DFT results

| Formula | Space group | Case | Theory | Third-order anharmonic force in classically sampled thermal configurations as a percent of the harmonic force | Four-phonon scattering as a percentage of all scattering of heat-carrying phonons | Percentage of lattice thermal conductivity from wave-like tunnelling |
|---|---|---|---|---|---|---|
| Hg2Ge2As3P | C2 | at 600 K | r2SCAN+rVV10 | 27 | 41 | 20 |